Computed values

We ran HSE06 on r2SCAN+rVV10 geometries on layered hexagonal AlN co-doped with 16.7 cat% Zn and 16.7 cat% Hf, held flat (in-plane cell vectors of the wurtzite phase's (0001) plane scaled by +3% biaxial strain, one special quasi-random Al₃₂Zn₈Hf₈N₄₈ cell) (remark: this method missed its lab check) and found that its calculated band gap (counting any defect levels) is 1.94 eV.
We ran r2SCAN meta-GGA on PtAl₂ (space group Fm3̄m) (CaF2-type, under pure shear stress on (111) along [11̄0]) and found that its distance between the Al-Al neighbours that the load stretches most (at 0% shear strain) is 2.949 Å, its distance between the Al-Al neighbours that the load stretches most (at 1.4% shear strain) is 2.977 Å, its distance between the Al-Al neighbours that the load stretches most (at 3.5% shear strain) is 3.023 Å, its distance between the Al-Al neighbours that the load stretches most (at 7% shear strain) is 3.120 Å and its distance between the Al-Al neighbours that the load stretches most (at 8.8% shear strain) is 3.183 Å.
When the gas-phase oxidative addition WCp2 + H2S → WHCp2(SH) is calculated with ωB97X-D3(BJ), the Hirshfeld charge on the W in the first reactant is 0.20 e, the S-H distance (reacting bond in the second reactant) is 1.34 Å, the S-H Mayer bond order (reacting bond in the second reactant) is 0.99 and the Hirshfeld charge on the S in the second reactant is -0.13 e.
We ran HSE06-D3(BJ)//r2SCAN+rVV10 on the reaction NH3(g) + C2H5* → NH2* + C2H6(g) (exchange with a surface group; the molecule's H atom bonds to the surface group's C atom, and the rest of the molecule stays on the surface) at a surface Al atom on H-precovered AlN(0001), reaction site excepted (H coverage of 3/4 monolayer, adjacent Al-H group, surface supercell of 1.00 nm²) (remark: not checked against measurements; a higher saddle may lie on the way; the barrier may be largely the molecule's release from another site) and found that its activation barrier (from the adsorbed state) is 1.50 eV, its transition-state energy (relative to the separated reactants) is -1.05 eV and its reverse barrier (from the adsorbed products) is 0.98 eV.
When a parallel bilayer of MoSi2N4 in AbBcBbA AbBcBbA stacking (under a vertical pressure of 8 GPa, sites lettered from the bottom, anions in capitals) is calculated with DFT-LDA (remark: not checked against measurements), the energy (enthalpy) relative to AbBcBbA BcCaCcB stacking is 208.99 meV per unit cell and the interlayer spacing between the facing atomic planes is 2.967 Å.
We ran DD-PBE0 on HSE06 geometries on substitutional Be complexed with substitutional Be in C (space group Fd3̄m) (charge +1, spin 1/2, about Cs symmetry, nucleus: C with 3 C at 1.50 to 1.53 Å and 1 Be at 1.86 Å, 2.71 Å from the atom with the most spin, mean of 2 alike) and found that its isotropic ¹³C hyperfine coupling a is 32.3 MHz, its axial ¹³C hyperfine coupling b (A∥ = a + 2b) is 12.5 MHz and its net spin on the atom (in its Voronoi cell) is 0.104 electrons.
When N substituting for O complexed with Mg substituting for In in c-In₂O₃ (charge-state-specific ground-state geometry) is calculated with r2SCAN meta-GGA (remark: not checked against measurements), the transition level above valence band (+2/+1) is 1.16 eV, the pressure coefficient of the transition level's height above the valence band (+2/+1) is -30 meV/GPa and the pressure coefficient of the transition level's depth below the conduction band (+2/+1) is 63 meV/GPa.
When the recoil ejection of ZrF from the surface of (1̄11) facet of monoclinic ZrO₂, bare before replacement of O by 2 F at 10.5 nm⁻² (outward-normal kick to the whole ZrF group incl. shared ligands, 3 Zr-O, 4 Zr-F and 1 F-Zr bonds to the surface, Zr 4.33 Å below the highest atom, 1.33 nm² cell, 0 K, one trajectory, 19.78 eV recoil, departing fragment = kicked atoms plus ligands that stayed on them, minus any that broke away) is calculated with r2SCAN molecular dynamics (remark: may be off, as the trajectory didn't conserve energy well), the greatest force pulling the departing fragment back is 7.82 eV/Å and the rise of the departing fragment at the greatest force is 0.70 Å.
When the band of the Hf-Cl stretch of Cl bonded to Hf (one mode per cell) at the reacting site after the step HfCl4 → HfCl3* + Cl* on clean GaN(101̄0) slab (1.0 nm² surface cell) is calculated with DFT (PBEsol) (remark: the product may have lower forms; less sure, as it couples to atoms that were held), the harmonic wavenumber is 394 cm-1.
When a H interstitial in alpha-Ga₂O₃ (charge state +1) is calculated with PBEsol (partly with r2SCAN force constants) + T-matrix (remark: not checked against measurements; the defect's scattering is probably a little low; a charged defect's resonance can depend on the cell's size), the lowest resonant phonon-scattering frequency (sharp or broad, from the scattering phase shifts) is 3.9 THz.
We ran transition-state theory on PBEsol with r2SCAN+rVV10's prefactor on a single Mn adatom at a square-microfacet (A-type) step on the Ag(111) surface (remark: the same calculation in r2SCAN+rVV10 missed its lab check on barriers; the adatom is metastable, as it's lower once it enters or rearranges the surface; the prefactor is assumed, and may be tenfold off) and found that its rate per path of descending the step by exchange (25 °C) is 2.1e+08 s⁻¹, its rate per path of descending the step by exchange (100 °C) is 1.3e+09 s⁻¹, its rate per path of descending the step by exchange (250 °C) is 9.9e+09 s⁻¹ and its rate per path of descending the step by exchange (400 °C) is 3.1e+10 s⁻¹.
We ran r2SCAN meta-GGA on an ordered alloy with V on 1 of 16 Ru sites in Ru (space group P63/mmc) (neutral Ru15V cell of symmetry P-6m2, in tension along [0001], other stresses relaxed) and found that its transverse strain (perpendicular to the load and to [2-1-10], at 10.5% tensile strain) is -1.8 %, its transverse strain (perpendicular to the load and to [2-1-10], at 11.1% tensile strain) is -1.9 %, its transverse strain (perpendicular to the load and to [2-1-10], at 12.5% tensile strain) is -2.2 % and its transverse strain (perpendicular to the load and to [2-1-10], at 15% tensile strain) is -2.8 %.
When an O vacancy near the interface of Hf0.5Zr0.5O2/SiO2 on Si(001) (2.7 Å into the amorphous Hf0.5Zr0.5O2 from interface 2, the first interface of SiO2 with Hf0.5Zr0.5O2, at a site bonded to 1 Hf + 2 Zr) is calculated with HSE06 hybrid DFT (remark: one site in one model), the net spin moment (charge state +1) is 1 μB, the shortest distance across the vacancy, Zr-Hf (charge state +1) is 3.39 Å and the largest Hirshfeld spin of one atom, on Zr (charge state +1) is 0.28 μB.
When the sublimation Ti2(C8H14NO2)2(OiPr)6(s) → Ti2(C8H14NO2)2(OiPr)6(g) (C8H14NO2 has SMILES COCCN=C(C)C=C(C)[O-]) (molecular crystal, space group P-1, 1 formula unit per primitive cell, hypothetical packing copied from the Zr analogue) is calculated with r2SCAN-D4//rev-vdW-DF2 (remark: the same calculation in rev-vdW-DF2 missed its lab check on differences between like compounds), the static sublimation energy (no vibrations) is 162.2 kJ/mol, the sublimation enthalpy at 298 K is 160.1 kJ/mol and the D4 dispersion part of the static sublimation energy is 127.0 kJ/mol.
We ran RPBE on rescaled r2SCAN geometries on bromine trapped by the ruthenium vacancy in RuAl (space group Pm3̄m) (Br coordinated by 8 Al and 6 Ru, vacancy formation energy included, Br from HBr releasing H₂, removed Ru referenced to elemental Ru) (remark: not checked against measurements) and found that its solution energy (without zero-point energy) is 4.12 eV and its solution energy (with zero-point energy from r2SCAN) is 4.11 eV.
When WF₆ adsorbed on Cl-terminated Ge(111), with one Cl on each top Ge atom (adsorbed without dissociation, 0.80/nm²) is calculated with RPBE-D3//r2SCAN+rVV10 (remark: not checked against measurements), the adsorption energy (negative if bound) is -0.21 eV.
We ran DFT-LDA on wurtzite-structure ZnS with 4.17% of its cation sites occupied by Cd (fully relaxed, single Zn₄₆Cd₂S₄₈ SQS) (remark: not checked against measurements) and found that its static permittivity perpendicular to c (at fixed strain) is 8.54, its static permittivity along c (at fixed strain) is 9.04, its optical permittivity perpendicular to c is 6.09 and its optical permittivity along c is 6.23.
We ran CCSD(T)//ωB97X-D3(BJ) on the electron-induced cleavage of a free Si(NCO)₄ molecule into neutral Si(NCO)₃, the NCO⁺ fragment ion and 2 outgoing electrons (remark: not checked against measurements) and found that its thermochemical threshold energy at 0 K is 17.06 eV.
We ran rev-vdW-DF2 on an ordered monolayer of the carboxylic acid C19H38O2 (R-COOH → RCOO* + ½ H2, R = octadecyl) on bare (0001) surface of θ-TaN ending in an Ta layer (3.84 × 10¹⁴ molecules/cm², 2 per cell) (remark: not checked against measurements) and found that its work function of the uncoated surface is 5.26 eV.
We ran PBEsol ΔSCF on HSE06 geometries on an N atom (bonded to 1 Al at 1.89 Å and 3 Ga at 1.95 to 1.96 Å; 3.3 Å from the defect's centre; 4.1 Å into the Al0.25Ga0.75N from the interface at the N face (000-1) of GaN) at an N vacancy (charge 0; spin moment 1 μB; 4.1 Å into the Al0.25Ga0.75N from the interface at the N face (000-1) of GaN) in a stack of epitaxial Al₀.₂₅Ga₀.₇₅N on GaN(0001) with no misfit strain relaxation (remark: atoms' shifts narrowly missed their lab check; one small model of the interface; the alloy is an ordered stand-in) and found that its initial-state part of the N 1s shift (relative to the same atom without the defect) is 0.00 eV and its final-state (screening) part of the N 1s shift (relative to the same atom without the defect) is -0.17 eV.
We ran HSE06 on r2SCAN geometries on a Zn atom (bonded to 4 O; 2.93 Å from the defect) at interstitial H (charge +1; as a hydroxyl; nearest metals Zn at 2.2 Å, Ga at 2.5 Å, Zn at 2.5 Å, Zn at 2.9 Å and Ga at 3.0 Å) in a-Ga-Zn-O (cation ratio Ga:Zn = 1:2) (remark: such values missed their lab check; a learned potential made the glass; the sign means little, as η is near 1) and found that its quadrupole coupling C_Q of ⁶⁷Zn is -24.9 MHz.
When one impact of a neutral 50 eV Ar atom on initially bare Si(100), with buckled dimers (p(2×2)), after adding 13.5 F per nm² (incident at 30° from the normal, on a line that passes 1.53 Å from F 1.0 Å above the top and 1.74 Å from F 0.9 Å above the top, slab at 0 K, at the moment of the greatest force on the projectile) is calculated with RPBE on r2SCAN geometries (remark: not checked against measurements; one trajectory, not a mean), the potential energy (relative to the slab at rest and the projectile far away) is 18.72 eV.
When Er substituting for Bi in Aurivillius-phase SrBi₂Ta₂O₉ (space group Cmc2₁) is calculated with r2SCAN meta-GGA, the distance from the Er atom to its nearest neighbour, O (charge +4) is 2.19 Å and the displacement of the Er atom from the lattice site (charge +4) is 1.00 Å.
When AlH(CH₃) on γ-TiAl(110), Al-terminated, precovered with F (17.5 nm⁻²) (supercell area of 1.37 nm²) is calculated with rev-vdW-DF2 (remark: the surface itself rearranges; the layer rearranges into a lower form than its reference; the search may have missed a lower arrangement of the layer; may include a further rebuilding of the surface), the net Bader charge on the adsorbate is 0.93 e, the work function change on adsorption is -0.09 eV and the highest harmonic wavenumber of the adsorbate is 3015 cm-1.
When the reaction Al(CH3)2Cl* → Al(CH3)2* + Cl* on Al-terminated θ-CuAl2(001) precovered with 3.8 (Cp) per nm² (supercell area of 1.83 nm²) is calculated with optB88-vdW//rev-vdW-DF2 (remark: the same calculation in rev-vdW-DF2 missed its lab check on clean surfaces' barriers; the barrier may be far too high, as the path may not begin at the reactant's lowest pose; the surface itself rearranges; the layer rearranges into a higher form than its reference, and a lower one may exist; the search may have missed a lower arrangement of the layer; any barrier to entering the layer is left out; only an estimate, as no saddle converged), the energy of the transition state relative to the gas-phase reactant is 0.19 eV.
When an Au interstitial in cadmoselite (CdSe) is calculated with HSE06 hybrid DFT (remark: a lower state may be missing; a further charge may be stable; this method missed its lab check), the highest stable charge is 1 e and the lowest stable charge is 0.00 e.
When the surface reaction MoOCl₄_ads → MoCl₄_ads + O_ads on Mo(110) with 5.3 × 10¹⁴ cm⁻² of preadsorbed NH (supercell area of 1.12 nm²) is calculated with rev-vdW-DF2 (remark: this method missed its lab check on clean surfaces' barriers; the layer rearranges into a higher form than its reference, and a lower one may exist; any barrier to entering the layer is left out), the energy of the transition state relative to the gas-phase reactant is -5.61 eV.
When IrAl (CsCl prototype), Σ3 (111)[11̄0] symmetric tilt grain boundary, Ni on Ir site (solute concentration at the boundary of 1 atom/0.62 nm²) is calculated with r2SCAN meta-GGA (remark: not checked against measurements; the fracture surfaces are metastable; the host has moments that may be an artifact), the Rice-Wang change in the work of separation per solute atom (negative if embrittling) (solute at its most stable site on either fracture surface) is -0.83 eV, the change in the work of separation per area (solute at its most stable site on either fracture surface) is -0.21 J/m² and the free-surface segregation energy from a substitutional site in bulk IrAl (negative if bound) (solute at its most stable site on either fracture surface) is -1.09 eV.
We ran r2SCAN with HSE06 band edges on a Ta interstitial in ordered In₀.₂₅Al₀.₇₅As (space group P4̄3m) (chemically ordered alloy) (remark: a lower state may be missing) and found that its highest stable charge is 2 e and its lowest stable charge is -1 e.
When the reactant complex of the gas-phase protolysis ZrCl4 + CH3SH → Zr(CH3S)Cl3 + HCl (singlet) is calculated with ωB97X-D3(BJ), the H-Cl distance (bond that the reaction forms) is 3.31 Å and the H-Cl Mayer bond order (bond that the reaction forms) is 0.00.
We ran binary-encounter-Bethe (BEB) theory on G0W0 levels//ωB97X-D3(BJ) on gaseous FeH2(CO)2 (name: dicarbonyldihydridoiron) (remark: not checked against measurements) and found that its peak total electron-impact ionization cross section is 10.8 Å² and its electron energy at the peak of the ionization cross section is 91 eV.
When a free-standing brookite TiO₂ nanosheet with (010) faces and 6 cation layers (orientation given for a 9.2 × 5.4 × 5.1 Å bulk cell, each surface carrying 2 adsorbed HF per 47 Å²) is calculated with one-shot HSE06 on r2SCAN+rVV10 orbitals and geometries (remark: not checked against measurements; these methods wrongly put other TiO2 phases below rutile), the energy relative to the bulk rutile (P42/mnm) phase and free HF at 0 K is -52.5 meV per cation and the energy of the crystal that it was cut from relative to the bulk rutile (P42/mnm) phase is -42.7 meV per cation.